Calculated properties

Task: estimate the r2SCAN on r2SCAN+rVV10 geometries result for a surface Hf atom (bonded to 6 O, and to O of the adsorbate; 1.1 Å below the adsorbate-free surface's top heavy atom) beside reacted hexafluoroacetylacetone (enol) (split into C5HF6O2 (on Hf) and H (on O)) on hydroxylated monoclinic HfO2(001), with 7.6 bridging OH per nm² (coverage 0.95 per nm²) (remark: other products may be lower).
Answer: Bader effective charge of hafnium in the ground state 2.69 e and Bader charge on core-ionised Hf, counting the hole's positive charge 2.84 e